Simulation summary

SnC (tin carbide) (P6_3/mmc, No. 194) | SCAN (remark: doubtful) | density of states within about 0.2 eV of the Fermi level 0.065 states/eV per atom
Cd2SbBr (P3m1, No. 156) | PBE+D3(BJ) | calculated band gap 0.0 eV
TiReFeRh intermetallic (P4mm, No. 99) | LDA | density of states within about 0.2 eV of the Fermi level 0.952 states/eV per atom | mean Fermi velocity 2.271 10⁵ m/s | largest spin moment on one atom 1.106 μB
AuGaSTe (Pm, No. 6) | PET-OMat-S (machine-learned potential) (remark: without LO-TO splitting) | highest zone-center phonon frequency 316 cm⁻¹
CrFe3O6 (R3) | rigid-ion Morse (force field) (remark: without LO-TO splitting) | highest zone-center phonon frequency 853 cm⁻¹
ZrN (zirconium nitride) (P-6m2, No. 187) | PBEsol | formation energy -1.6 eV per atom [lab value: ZrN (B1, Fm-3m): formation enthalpy -365.5 kJ/mol]
Mg3ZnO4 (P4/mmm) | SevenNet-l3i5+D3(BJ) (machine-learned potential) | volume 9 Å³ per atom
Ca2SrP2O8 (R-3m, No. 166), +1.2% axial strain in the [0001] direction | r2SCAN | calculated band gap 6.1 eV
LuScGaAlO6 (Cm, No. 8) | WC (remark: doubtful: it includes the strain energy of another functional's geometry) | formation energy -3.0 eV per atom
rutile RuO2, (001)-plane biaxial strain: +1.2% | PBE | calculated band gap 0.0 eV [lab value: unstrained RuO2 (rutile, P42/mnm): band gap 0 eV (metallic, no gap)]
K2CdFeF6 (potassium cadmium iron fluoride) (P4/mmm, No. 123) | PBE+U | formation energy -2.8 eV per atom
wurtzite InN (P63mc), +2.4% uniaxial strain along [0001] | GFN1-xTB (tight binding) | energy relative to the unstrained cell 3.079 meV/atom | uniaxial stress, positive in tension 2.382 GPa
L21 LuAu2In, (001)-plane biaxial strain: +3% | SevenNet-l3i5 (machine-learned potential) | energy relative to the unstrained cell 8.408 meV/atom | mean in-plane stress, positive in tension 2.180 GPa
IrNiSi (P63/mmc) | PBEsol | formation energy -0.5 eV per atom
Sr2HfSnO6 (strontium hafnium tin oxide) (P4/mmm, No. 123), pressure: 5 GPa | r2SCAN (remark: doubtful) | hole mass (harmonic mean over directions) 1.359 m_e
Cd2SiO4 (I4/mmm), on the lattice of Ca2SiO4 | GW (G₀W₀@PBE) | calculated band gap 1.8 eV